Task: estimate the r2SCAN+U and HSE06 result for In3CrO6 (R-3).
Answer: maximum polar-mode LO frequency ω_LO 669 cm-1

Task: estimate the r2SCAN+U and HSE06 result for Ba3FeNb2O9 (C2/m).
Answer: maximum polar-mode LO frequency ω_LO 785 cm-1

Q: What does r2SCAN and r2SCAN+rVV10 give for HfTeSe4 (C2/m)?
A: The maximum polar-mode LO frequency ω_LO is 232 cm-1.

Task: estimate the DFT (r2SCAN) result for Y3InO6 (Cmc21).
Answer: maximum polar-mode LO frequency ω_LO 659 cm-1

Task: estimate the r2SCAN+U and HSE06 result for CaCrMg14O16 (Pmmm).
Answer: maximum polar-mode LO frequency ω_LO 730 cm-1

Task: estimate the DFT (r2SCAN) result for Bi2O6SnSr (R3).
Answer: maximum polar-mode LO frequency ω_LO 594 cm-1

Q: What does DFT (r2SCAN) give for Bi2La4O9 (P1)?
A: The maximum polar-mode LO frequency ω_LO is 604 cm-1.

Q: What does r2SCAN and r2SCAN+rVV10 give for PdF2 (P21/c)?
A: The maximum polar-mode LO frequency ω_LO is 577 cm-1.